r2SCAN-D4//ωB97X-D3(BJ) gives gaseous CoCl2(NH2) (name: amidodichlorocobalt) (remark: not checked against measurements; not a one-electron transition, so may not be a spectrum's first strong band) a first VDE of the corresponding monoanion of 3.22 eV.

r2SCAN ΔSCF on r2SCAN+rVV10 geometries gives a surface Co atom (bonded to 7 Si, and to O of the adsorbate; 0.5 Å below the adsorbate-free surface's top heavy atom) beside reacted CF3COOH (split into OH (on Co and Si) and C2F3O (on Co and Si)) on clean CoSi$_2$(111) surface with Si–Co–Si trilayer termination (adsorbate coverage of 0.91 per nm²) (remark: its lab check passed, but had no case like this; other products may be lower) a Co 2p3/2 binding energy shift relative to the substrate peak of -0.32 eV, an initial-state contribution to the Co 2p3/2 core-level shift relative to the substrate peak of -0.10 eV and a final-state term of ΔE$_B$(Co 2p3/2) relative to the substrate peak of -0.22 eV.